## D03 Fe3Ni, (110) face, 4.0-Å-thick slab
PBEsol results
workfunction: 4.83 eV